Computed values

Crystal	System	Functional	Product-state bond length of the newly formed As–As bond [Å]
otherwise clean GaAs(110)	reaction AsH2* + H* → AsH* + H2(g) (elimination from an adsorbed fragment; the group's H leaves with the other site's H, and its As atom bonds to that site) at two bonded surface atoms (Ga-AsH2 and As-H), 1.35 nm² cell	r2SCAN+rVV10	2.51